Calculated properties

DFT-r2SCAN run on rhombohedral TeO3 [R-3c, no. 167], -1.6% [0001] uniaxial strain finished: directionally averaged hole effective mass (harmonic mean) = 2.915 m0, energy relative to the unstrained structure = 1.998 meV/atom, stress along the uniaxial loading direction (positive for tension) = -3.410 GPa
DFT (LDA) run on rhombohedral BaOsF6 [R-3m, no. 166], external pressure of 5 GPa finished: net magnetization = 0.25 Bohr magnetons per atom